{"compound": "gas-phase reaction Nb(NtBu)Me3 → Nb(NtBu)Me2 + Me", "method": "PBE0-D3(BJ)", "d_reactant(Nb-C), leaving ligand [Å]": 2.161, "sum of Wiberg-Mayer bond orders to the leaving ligand": 0.88, "relaxed bond force constant k_relaxed for the bond that dissociates [N/m]": 200, "Bader charge of the leaving ligand in the reactant [e]": -0.49, "electronic dissociation energy to frozen fragments [kJ mol⁻¹]": 350}
{"compound": "the gas-phase reaction NbCl5(CO) → NbCl5 + CO", "method": "PBE0-D3(BJ)", "d_reactant(Nb-C), leaving ligand [Å]": 2.376, "sum of Wiberg-Mayer bond orders to the leaving ligand": 0.36, "relaxed bond force constant k_relaxed for the bond that dissociates [N/m]": 67, "Bader charge of the leaving ligand in the reactant [e]": 0.02, "electronic dissociation energy to frozen fragments [kJ mol⁻¹]": 61}